{"formula": "Nd2ZnSb4", "sg": "P-4m2", "xc": "r2SCAN+rVV10", "density [g/cm3]": 7.29, "energy above the convex hull of competing phases [meV atom⁻¹]": -29, "total density of states (TDOS) at E_F [per eV per atom]": 0.34}
{"formula": "cobalt zinc silicide Co₄ZnSi₃", "sg": "R3, no. 146", "xc": "r2SCAN", "density [g/cm3]": 7.29, "energy above the convex hull of competing phases [meV atom⁻¹]": 31, "cohesive energy E_c [eV per atom]": 4.64, "total density of states (TDOS) at E_F [per eV per atom]": 0.21}
{"formula": "α-YC₂", "observed": "density 4.528 g/cm³ (CaC2 type), cohesive energy 6.81 eV per atom (tetragonal, atomization energy from thermochemical data at 298 K)", "xc": "r2SCAN", "density [g/cm3]": 4.49, "energy above the convex hull of competing phases [meV atom⁻¹]": 53, "cohesive energy E_c [eV per atom]": 6.81, "total density of states (TDOS) at E_F [per eV per atom]": 0.25}
{"formula": "cesium gadolinium silver telluride CsGd₂Ag₃Te₅", "sg": "Cmcm, no. 63", "xc": "r2SCAN", "density [g/cm3]": 6.64, "energy above the convex hull of competing phases [meV atom⁻¹]": -23, "cohesive energy E_c [eV per atom]": 3.66}
{"formula": "Al", "sg": "Fd-3m, no. 227", "case": "no spin", "observed": "Al (Fm-3m): density 2.707 g/cm³ (293 K, 99.5% pure), cohesive energy 3.34 eV per atom (at 0 K)", "xc": "r2SCAN", "density [g/cm3]": 2.68, "cohesive energy E_c [eV per atom]": 3.41, "total density of states (TDOS) at E_F [per eV per atom]": 0.402}
{"formula": "scandium titanium oxide Sc₂Ti₂O₇", "sg": "C2/m, no. 12", "xc": "r2SCAN+U", "density [g/cm3]": 3.42, "energy above the convex hull of competing phases [meV atom⁻¹]": 18}
{"formula": "plutonium cobalt boride PuCo₂B₂", "sg": "I4/mmm, no. 139", "xc": "PBEsol", "density [g/cm3]": 11.22, "energy above the convex hull of competing phases [meV atom⁻¹]": 54, "total density of states (TDOS) at E_F [per eV per atom]": 1.47}
{"formula": "Ti4TaIr3", "sg": "Im-3m", "xc": "r2SCAN", "density [g/cm3]": 12.98, "energy above the convex hull of competing phases [meV atom⁻¹]": 21, "cohesive energy E_c [eV per atom]": 6.79, "total density of states (TDOS) at E_F [per eV per atom]": 0.44}
{"formula": "rock-salt MgSe", "sg": "Fm-3m, no. 225", "observed": "density 4.21 g/cm³ (rock salt); MgSe (phase not stated): cohesive energy 662 kJ/mol, or 3.43 eV per atom (heats of formation)", "xc": "r2SCAN", "density [g/cm3]": 4.18, "energy above the convex hull of competing phases [meV atom⁻¹]": 11, "cohesive energy E_c [eV per atom]": 3.58}
{"formula": "cesium yttrium copper sulfide CsY₂CuS₄", "sg": "Cmcm, no. 63", "xc": "r2SCAN", "density [g/cm3]": 4.29, "energy above the convex hull of competing phases [meV atom⁻¹]": -7, "cohesive energy E_c [eV per atom]": 4.98}
{"formula": "Ca2Co3O8", "sg": "C2/m", "xc": "PBEsol", "density [g/cm3]": 4.50, "energy above the convex hull of competing phases [meV atom⁻¹]": -6}
{"formula": "cobalt aluminum oxide CoAl₂O₄", "sg": "Fd-3m, no. 227", "observed": "density 4370 kg/m³ (291 K)", "xc": "r2SCAN+rVV10", "density [g/cm3]": 4.46, "energy above the convex hull of competing phases [meV atom⁻¹]": -5, "cohesive energy E_c [eV per atom]": 6.18}